PET-MAD-S 1.6 (machine-learned potential) run on Cs₂GeSnBr₂Cl₄ (I4/mmm) finished: lowest optical phonon at the zone centre (negative if imaginary) = -107.5 cm⁻¹